Simulation summary

O3 adsorbed on the hydroxylated bixbyite In2O3 (111) surface (3.4 bridging OH nm⁻²), intact molecule, surface coverage 0.56 nm^-2 by r2SCAN+rVV10 -> shortest interfacial O-In bond, adsorbate O to substrate In 2.40 Å, maximum change in O–O bond length upon adsorption 0.052 Å